When a freestanding sheet of HRhS2 is calculated with DFT (r2SCAN), the IP is 5.72 eV.
We ran DFT (r2SCAN) on an In2GaNSb2(11-20) slab [P3m1] (8.2 Å thick layer) and found that its electron affinity χ is 4.43 eV.
When bismuth incorporated on the antimony sublattice (Bi_Sb) (next to 2 Y and 4 Zr) in Y2ZrSb3 [I4/mmm] (substitution level 1/15) is calculated with DFT (LDA), the density of states within about 0.4 eV of the Fermi energy is 0.390 states/eV per atom.
When Pt8AgAu [P2/m] is calculated with hybrid DFT (HSE06), the ΔHf is -0.01 eV/atom.
We ran DFT (PBEsol) on Ni2AuZn [P4/mmm] and found that its density of states within about 0.4 eV of the Fermi energy is 1.014 states/eV per atom, its spin polarization near EF is -26.85 %, its isotropic shear modulus μ (Hill approximation) is 65.60 GPa, its Young's modulus (Voigt–Reuss–Hill average) is 176.1 GPa, its C11 is 241.2 GPa and its C12 is 145.6 GPa.
We ran r²SCAN+D3(BJ) on a freestanding sheet of InGa5Se2S4 [Cm] (layer number N = 1) (remark: doubtful) and found that its IP is 6.40 eV.
When CsKZnSn [Ama2] is calculated with r²SCAN50, the calculated largest gap near EF is 2.933 eV and the calculated gap between the highest occupied and lowest unoccupied levels is 2.933 eV.
When Pd6HfGe4 [P-6m2] is calculated with hybrid DFT (HSE06), the ΔHf is -0.69 eV/atom.
When chlorine incorporated on the sulfur sublattice (Cl_S) (site 1 of 2) in a sheet of TiS2I2 (substitution level 1/12) is calculated with DFT (PBEsol) (remark: doubtful), the electron affinity χ is 5.22 eV.
We ran GFN1-xTB (tight binding) on Pb5STe4 [Immm] and found that its Debye temperature from elastic wave velocities is 245.2 K.
We ran DFT (LDA) on a thin film exposing the (100) face of Sc5SbSe5 (≈12-Å-thick layer with the outermost Sc substituted by Bi, indices in the ordered crystal's lattice basis) (remark: doubtful: the gap is so narrow that the bands may be crossed or inverted) and found that its calculated electronic band gap is 0.12 eV.
We ran vdW-DF on the (010) surface of Ta2NbAsP2 [Amm2] (19.9 Å film) and found that its density of states within about 0.2 eV of the Fermi energy is 0.297 states/eV per atom.
When Sr4Mg2Bi3P [Cm] is calculated with DFT (r2SCAN), the cell volume per atom is 33.8 Å³ per atom.
When a Ca3PdIn3Ge2(10-10) slab [P-62m] (18.9 Å thick layer) is calculated with hybrid DFT (HSE06) (remark: doubtful: it includes the strain energy of another functional's geometry), the surface formation energy is 0.93 J m-2.
When Mg2Pd3Zn [P4/mmm] is calculated with DFT (PBEsol), the density of states within about 0.2 eV of the Fermi energy is 0.262 states/eV per atom, the isotropic shear modulus μ (Hill approximation) is 52.90 GPa, the Young's modulus (Voigt–Reuss–Hill average) is 138.6 GPa, the C11 is 192.1 GPa, the C12 is 72.70 GPa and the C13 is 105.0 GPa.
When an YGe(100) slab [Pnma] (7.9 Å thick layer) is calculated with r²SCAN+rVV10 (remark: doubtful: it includes the strain energy of another functional's geometry), the surface formation energy is 1.79 J m-2.
When a Na3Bi(0001) slab [P-3c1] (14.4 Å thick layer) is calculated with DFT (r2SCAN), the IP is 2.87 eV.
When a NpRh2Ge2(100) slab [I4/mmm] (4.0 Å thick layer) is calculated with DFT (r2SCAN), the density of states within about 0.2 eV of the Fermi energy is 0.751 states/eV per atom and the spin polarization near EF is 26.82 %.
We ran DFT (r2SCAN) on silicon incorporated on the arsenic sublattice (Si_As) in NaMgAsO4 [I-4] (substitution level 1/5) and found that its substitutional energy is -2.08 eV.
When a Hf2N2Se(11-20) slab [P63/mmc] (3.6 Å thick layer) is calculated with hybrid DFT (HSE06), the surface formation energy is 1.30 J m-2.
When indium incorporated on the germanium sublattice (In_Ge) in Ni9Ge2As [P4/mmm] (substitution level 1/8) is calculated with hybrid DFT (HSE06) (remark: doubtful: the average over energy may be far from the value at the Fermi level itself, and can even change the other way), the density of states within about 0.4 eV of the Fermi energy is 0.323 states/eV per atom.
We ran MACE-MPA-0 (machine-learned potential) on Ca12Sn3SiO4 [Im-3m] and found that its cell volume per atom is 22.8 Å³ per atom.
When the neutral aluminum vacancy (V_Al) in InAlPSb [P21/m] (32 atoms/cell) is calculated with DFT (PBEsol), the avg. 1NN radial relaxation around the defect (+ outward, − inward) is 0.044 Å and the maximum displacement of a host atom from its unrelaxed position is 0.440 Å.
We ran SG4 on a freestanding sheet of Mo3S2Se3Te [Cm] (2-layer-thick film) (remark: doubtful) and found that its electron affinity χ is 3.48 eV.
When a sheet of ScTeI [Pmmn] (3 layers) is calculated with r²SCAN+D3(BJ), the calculated electronic band gap is 1.01 eV.
We ran DFT (PBEsol) on an Y3Rh2Ag(110) slab [P4/mmm] (9.6 Å thick layer) and found that its work function φ is 3.46 eV.
When UV2O6 [P-31m] is calculated with PBEsol+SOC (remark: doubtful), the density of states within about 0.4 eV of the Fermi energy is 0.714 states/eV per atom.
We ran hybrid DFT (HSE06) on the (100) surface of Fe2NiAs [I4/mmm] (7.0 Å film) and found that its calculated electronic band gap is 0.00 eV.
We ran SevenNet-l3i5+D3(BJ) (machine-learned potential) on a neutral scandium antisite on the yttrium site (Sc_Y) (site 2 of 2) in YScInN3 [C2] (48-atom supercell, elemental reference states) and found that its E_f is -0.29 eV.
We ran DFT (r2SCAN) on arsenic incorporated on the selenium sublattice (As_Se) in MnNi3Se4 [P-43m] (substitution level 1/16) and found that its lattice parameter a is 5.324 Å, its mean dopant–neighbour distance over the 4 closest atoms is 2.290 Å and its relative variation of the volume per atom is 0.117 %.
We ran DFT (r2SCAN) on a thin film exposing the (110) face of Hf3MoRu2 (≈11 Å thick, Ru → Ir substitution at the outermost Ru sites) and found that its calculated electronic band gap is 0.00 eV.
When lithium incorporated on the zinc sublattice (Li_Zn) in Pt2PdZn4 [I4/mmm] (substitution level 1/16) is calculated with DFT (PBEsol), the substitutional energy is -0.23 eV.